LAK on r²SCAN geometries predicts that an O atom (neighbours Ga at 1.90 Å (which has 5 O), Zn at 2.03 Å (5 O), In at 2.11 Å (3 O), Ga at 2.30 Å (5 O); 4.08 Å from the defect) at an O vacancy holding one H (charge 0; as H on metal; the missing O was bonded to 2 In, 1 Ga and 1 Zn; nearest metals Zn at 1.6 Å, In at 2.1 Å, In at 2.7 Å, Ga at 3.2 Å and Zn at 3.5 Å) in amorphous InGaZnO4 of low density (5.53 g/cm³) (remark: a learned potential made the glass; this form is never the stable one in HSE06) has a site-projected s spin magnetisation (PAW sphere) of 0.003 electrons and a p contribution to the atom's net spin in its projector augmented-wave (PAW) sphere of 0.060 electrons.